First-principles data

p(2×2) asymmetric-dimer model of clean Si(100), one impact of a neutral 50 eV Ar atom, 55° off-normal incidence, trajectory 0.80 Å from an outermost Si and 1.31 Å from Si 1.4 Å beneath the top, 0 K substrate, depths referenced to the uppermost host atom, positive downward, negative above it / r2SCAN molecular dynamics (remark: one trajectory, not a mean) / kinetic energy of the slab (at 490.4 fs) 4.42 eV
bare (100) face of Al, one impact of a neutral 25 eV Ar atom, incidence: normal, impact parameters: 1.06 Å and 1.96 Å (two first-layer Al atoms), slab temperature: 0 K, depth origin: topmost host atom, positive downward / r2SCAN molecular dynamics (remark: one trajectory, not a mean) / kinetic energy of the slab (at 36 fs) 9.56 eV / kinetic energy of the slab (at 49.9 fs) 9.79 eV / kinetic energy of the slab (at 131.7 fs) 5.64 eV / kinetic energy of the slab (at 201.9 fs) 4.24 eV / kinetic energy of the slab (at 229.1 fs) 4.37 eV / kinetic energy of the slab (at 283.7 fs) 3.80 eV
bare (110) face of Mo, one impact of a neutral 25 eV Xe atom, normal impact on a slab at 0 K, aimed 0.1 Å away from the topmost Mo, with a top Mo atom 0.10 Å off the incident axis and another Mo, 2.1 Å deep, 1.47 Å off it, signed depth from the topmost host atom, negative outward / r2SCAN molecular dynamics (remark: the total energy wasn't well conserved; one trajectory, not a mean) / kinetic energy of the slab (at 84.9 fs) 14.15 eV / kinetic energy of the slab (at 128.6 fs) 7.73 eV / kinetic energy of the slab (at 211.8 fs) 6.58 eV / kinetic energy of the slab (at 294.2 fs) 12.60 eV / kinetic energy of the slab (at 358.3 fs) 4.32 eV / kinetic energy of the slab (at 407.1 fs) 5.05 eV
reconstructed bare β-Si3N4(0001), one impact of a neutral 25 eV Br atom, projectile launched perpendicular to the surface, aimed to miss nitrogen 0.8 Å deep by 1.78 Å and silicon 1.9 Å deep by 0.46 Å, 0 K substrate, depths taken from the highest host atom, negative above it / r2SCAN molecular dynamics (remark: one trajectory, not a mean) / kinetic energy of the slab (at 54.4 fs) 8.94 eV / kinetic energy of the slab (at 95.7 fs) 5.04 eV / kinetic energy of the slab (at 193.9 fs) 4.72 eV / kinetic energy of the slab (at 309.4 fs) 4.37 eV / kinetic energy of the slab (at 443.6 fs) 2.43 eV / kinetic energy of the slab (at 575.5 fs) 1.26 eV
pristine TiN(100), one impact of a neutral 25 eV Xe atom, 0° incidence (along the surface normal), flight line 1.08 Å from N at the top and 1.12 Å from Ti 0.2 Å beneath the top, slab temperature 0 K, depth = distance below the highest host atom, negative if above / r2SCAN molecular dynamics (remark: one trajectory, not a mean) / kinetic energy of the slab (at 292.7 fs) 5.39 eV
bare (111) face of Cu, one impact of a neutral 75 eV Ar atom, normal impact on a slab at 0 K, aimed 0.1 Å away from the topmost Cu, with a top Cu atom 0.10 Å off the incident axis and another Cu, 2.1 Å deep, 1.36 Å off it, signed depth from the topmost host atom, negative outward / r2SCAN molecular dynamics (remark: the pseudopotentials make the closest collision's repulsion too high; one trajectory, not a mean) / kinetic energy of the slab (at 500.9 fs) 7.78 eV
Cl-terminated Si0.5Ge0.5(100)-(2×1) (one Cl per dimer atom), one impact of a neutral 15 eV Ar atom, incident along the surface normal, aim point 0.1 Å from the topmost Si, trajectory 0.64 Å from Cl (1.9 Å above the top) and 0.10 Å from a top Si, T = 0 K, depth measured down from the topmost host atom (negative above) / r2SCAN molecular dynamics (remark: one trajectory, not a mean) / kinetic energy of the slab (at 60 fs) 9.59 eV / kinetic energy of the slab (at 98.3 fs) 5.87 eV / kinetic energy of the slab (at 182.3 fs) 3.62 eV / kinetic energy of the slab (at 266.3 fs) 4.86 eV / kinetic energy of the slab (at 350.3 fs) 5.31 eV / kinetic energy of the slab (at 434.3 fs) 3.75 eV
clean m-HfO2(-111), one impact of a neutral 25 eV Br atom, projectile launched perpendicular to the surface, aimed to miss oxygen 1.2 Å deep by 0.80 Å and hafnium 1.2 Å deep by 1.59 Å, 0 K substrate, depths taken from the highest host atom, negative above it / r2SCAN molecular dynamics (remark: one trajectory, not a mean) / kinetic energy of the slab (at 46.7 fs) 5.06 eV / kinetic energy of the slab (at 58.6 fs) 10.77 eV / kinetic energy of the slab (at 123.7 fs) 6.32 eV / kinetic energy of the slab (at 192.7 fs) 8.43 eV / kinetic energy of the slab (at 279.2 fs) 10.47 eV / kinetic energy of the slab (at 362.5 fs) 8.53 eV
GaN (0001) bearing three Cl atoms for each four Ga atoms of the top layer, one impact of a neutral 25 eV Ar atom, normally incident, aimed 1.42 Å from Cl at height 1.8 Å and 0.16 Å from Ga at depth 0.1 Å, substrate temperature 0 K, depths relative to the highest substrate atom, negative above it / r2SCAN molecular dynamics (remark: one trajectory, not a mean) / kinetic energy of the slab (at 1.2 fs) 0.00 eV / kinetic energy of the slab (at 7.1 fs) 0.00 eV / kinetic energy of the slab (at 13 fs) 0.01 eV / kinetic energy of the slab (at 19.2 fs) 0.27 eV / kinetic energy of the slab (at 26.1 fs) 2.57 eV / kinetic energy of the slab (at 34 fs) 6.51 eV